First-principles data

With HSE06, we obtain for RbSbS2 in C2/c a theoretical least direct gap of 2.47 eV.